{"formula": "intermetallic Cr2Co5Ir", "sg": "I4/mmm", "xc": "r2SCAN", "remark": "doubtful: the cell and its end members may not have kept one structure", "CrIr3–CrCo3 mixing energy (Pm-3m endmembers as reference) [meV per atom]": -14.44}
{"formula": "CrCoIr2", "sg": "P4/mmm", "xc": "BLYP", "remark": "doubtful: it includes the strain energy of another functional's geometry", "CrIr3–CrCo3 mixing energy (Pm-3m endmembers as reference) [meV per atom]": -54.29}